Simulation summary

PBE run on Pd2HgZn in I4/mmm finished: density = 12.17 g/cm³, energy above competing phases = 45 meV/atom, cohesive energy = 2.50 eV/atom, states at Fermi level = 0.23 per eV per atom
r2SCAN run on orthorhombic Ca2Si finished: static dielectric constant = 24.9
r2SCAN+rVV10 run on cubic SnPb6Na in Fm-3m finished: net magnetic moment = 0.00 μB per atom
r2SCAN run on Ti2TaN3 in Immm finished: formation energy = -1.67 eV per atom
r2SCAN run on cubic RaNa2 in Fd-3m (remark: the magnetic order is undecided) finished: largest atomic moment = 0.16 μB, magnetisation = 0.00 T, size of the spin polarisation at Fermi level = 0.0 %
PBEsol, for the best-conducting or the mean polarisation run on cubic TlHg2Sr in Fm-3m, wavelength: 532, thickness: 10 finished: energy of the lowest plasmon for the best-conducting or the mean polarisation = 6.78 eV
r2SCAN run on BeSnN2 in Pna21 finished: volume = 10.9 Å³ per atom
a calculation of effective masses (r2SCAN on HSE06's structure, without spin-orbit coupling) run on monoclinic CdCaSrO3 in C2/m finished: hole mass in the lightest direction = 0.66 mₑ, hole mass in the heaviest direction = 8.94 mₑ, holes' distance to the next band at their edge = 0.17 eV, electrons' least distance to the next band, among the states near their edge = 3.31 eV, holes' least distance to the next band, among the states near their edge = 0.01 eV